Calculated properties

We ran DFT-LDA on VZr2Se6 (P-3m1, no. 164) and found that its net magnetization is 0.1 μB/atom.
We ran MACE-MPA-0 (machine-learned potential) on SnGe4Si (P3m1, no. 156) and found that its Voigt–Reuss–Hill shear modulus is 30.35 GPa, its VRH-averaged elastic modulus E is 78.72 GPa, its C11 is 108.2 GPa, its C12 is 44.16 GPa, its C13 is 39.39 GPa and its C33 is 119.0 GPa.
We ran r2SCAN meta-GGA on HfZrTi2O8 (C222, no. 21) ([010] axis strained uniaxially by +1.5%) and found that its longest Hf bond length in the first coordination shell is 2.161 angstrom and its mean strain normal to the load axis is -0.465 %.
We ran LAK on M'-lutetium tantalate and found that its direction-averaged hole mass mh (harmonic mean) is 2.051 m0.
We ran GGA-PBE on Ti2NbVS8 (Pmmm, no. 47) and found that its unit cell dimension a is 3.350 angstrom, its cell parameter along the b axis is 8.339 angstrom, its c-axis length is 8.381 angstrom, its mass per unit volume is 3.518 g/cm3, its mean nearest-neighbour (NN) spacing is 2.371 angstrom and its shortest center-to-vertex distance in the S coordination polyhedron is 2.333 angstrom.
When Cu2InGaO4 (P-3m1) (+2% biaxial strain in the (10-10) plane) is calculated with HSE06 hybrid DFT, the computed energy band gap is 1.5 eV.
When lead(II) selenide (P63/mmc, no. 194) is calculated with HSE06@PBE, the computed direct gap Eg,dir is 1.566 eV. In the lab, PbSe (rocksalt, Fm-3m) shows a smallest direct gap of 0.29 eV (300 K, direct).
When ZnHgI4 (P-4m2, no. 115) (-1.2% equibiaxial strain in (001)) is calculated with PBE+D3(BJ), the volume per atom is 37 Å³/atom.
When Hf3Nb2Cr3N8 (Pm) is calculated with GGA-PBEsol, the computed energy band gap is 0.0 eV.
We ran GGA-PBEsol on K4TiSe4 (P-43m, no. 215) and found that its εs is 8.
When zinc-blende SiGe (F-43m) is calculated with GGA-PBEsol, the compression modulus is 82 GPa.
When Li2AuSn (F-43m, no. 216) is calculated with r²SCAN+D3(BJ) (remark: doubtful: it includes the strain energy of another functional's geometry), the ΔHf is -0.6 eV/atom.
When a two-dimensional structure of Ga2TeSe (strained +3% along both in-plane axes) is calculated with revPBE, the lowest zone-centre optic mode frequency (negative when imaginary) is 43.79 1/cm.
We ran GFN1-xTB (tight binding) on boron arsenide (P63/mmc, no. 194) (remark: doubtful: it relaxed to a cell whose proportions differ from the given one's by over 8%) and found that its density of states within about 0.2 eV of the Fermi energy is 0.406 states/eV per atom, its mean carrier speed at the Fermi energy is 10.03 10⁵ m/s and its energy difference ΔE with respect to the zincblende phase is 992.8 meV per atom.
When La2TiGaO6 (P4/mmm, no. 123) is calculated with GGA-PBE, the net magnetization is 0.1 μB/atom.
When wurtzite indium(III) nitride is calculated with PET-OMat-S+D3(BJ) (machine-learned potential), the lowest zone-centre optic mode frequency (negative when imaginary) is 90.21 1/cm.